Cu3Si (Pm-3m), (111) surface, 10.4 Å film; PBEsol; surface formation energy: 1.30 J m-2
Sc2Se (P63/mmc), (10-11) surface, 8.9 Å film; LDA (remark: doubtful: it includes the strain energy of another functional's geometry); surface formation energy: 1.05 J m-2